{"compound": "Ru2Ni3Ag3", "space_group": "Pmm2", "method": "HSE12", "computed band gap [eV]": 0.00}
{"compound": "In3Ga4NAs6", "space_group": "R3m", "method": "DFT-PBEsol", "formation energy [eV/atom]": -0.08}